Calculated properties

Task: estimate the DFT-HSE06 result for monoclinic C15H10AgN5O4 (No. 4).
Answer: calculated Eg (1L) 3.30 eV

Task: estimate the r2SCAN with HSE06 band edges result for Ca replacing Si (Ca_Si) in α-Si3N4 (No. 159) (direct coordinates 0.08 0.51 0, Wyckoff symbol 6c).
Answer: luminescence band width at 300 K for capture of an electron by the defect with charge -1 0.68 eV

Q: What does r2SCAN+U give for the rhombohedral La2FeAlO6 (10-14) surface (No. 148) (2 O termination above La2FeAlO2)?
A: The energy of occupied surface states above the valence band maximum is 0.19 eV and the average surface stress (fxx + fyy)/2 (positive in tension) is 1.6 N/m.

Task: estimate the r2SCAN+rVV10 with HSE06 band edges result for a N vacancy (V_N) in monoclinic C4H6N8S2 (No. 14) (position 4e, fractional coordinates 0.07, 0.72, 0.49, with the crystal's decomposition phases as atomic reservoirs) (remark: further charges may be stable).
Answer: defect formation energy at mid-gap 0.79 eV

Q: What does DFT-r2SCAN give for the tetragonal SrPt2Al2 (001) surface (No. 139) (Pt termination above 2 Al)?
A: The vacuum work function is 4.42 eV.

Task: estimate the DFT-r2SCAN result for the monoclinic Bi6ZnO8(SO4)2 (20-1) surface (No. 5) (Bi termination above O, from the bulk band edges).
Answer: ionisation energy 5.56 eV

Task: estimate the DFT-HSE06 result for P_i diffusion in fluorite-type CaF2 (No. 225) (q=-1).
Answer: (1 1 1) in-plane migration barrier 0.14 eV

Q: What does DFT-HSE06 give for As replacing S (As_S) in orthorhombic YPS (No. 62) (direct coordinates 0.49 0.25 0.69, Wyckoff symbol 4c)?
A: The (+1/0) level relative to the valence band maximum is 0.14 eV, the (+1/0) level's depth below the conduction band minimum is 0.76 eV, the (0/−1) level relative to the valence band maximum is 0.55 eV and the (0/−1) level's depth below the conduction band minimum is 0.35 eV.

Task: estimate the r2SCAN with HSE06 band edges result for a Be vacancy (V_Be) in tetragonal ZnBeSi2N4 (No. 82) (remark: further charges may be stable).
Answer: luminescence band width at 300 K for capture of an electron by the defect with charge -1 0.60 eV

Task: estimate the DFT-r2SCAN result for a neutral Ta vacancy (V_Ta) in α-Ta5Si3 (No. 140) (Ta-rich chemical potential, lattice site 4c, frac. coords. [0, 0, 0]).
Answer: defect formation energy without geometry optimisation 3.23 eV and total moment difference (final − initial) 0.0 μ_B

Q: What does RPA+ on r2SCAN's orbitals give for Cl migration by the vacancy mechanism in KCl (rock-salt, charge +1)?
A: The activation energy for one nearest-neighbor hop (4.45 Å) is 0.74 eV.

Task: estimate the DFT-r2SCAN result for Co_i diffusion in hexagonal BN (No. 194) (q=0, unpaired electrons: 1).
Answer: (0 0 1) in-plane migration barrier 0.05 eV